Computed values

Formula  Case  Functional  Remark  Shortest bond length Hf-O [Å]  Longest bond length Hf-O [Å]  Bond length Hf-O (to the adsorbate) [Å]
hydroxylated monoclinic HfO2(-111), with 2.3 terminal OH and 2.3 bridging OH per nm²  surface Hf atom (bonded to 6 O, and to O of the adsorbate; 1.8 Å below the adsorbate-free surface's top heavy atom; one of 2 alike) beside the adsorbed product of the step O-H* + SiPh(OMe)3 → O-SiPh(OMe)2* + MeOH, coverage 0.76 per nm²  r2SCAN+rVV10  the product may have lower forms  2.05  2.26  2.21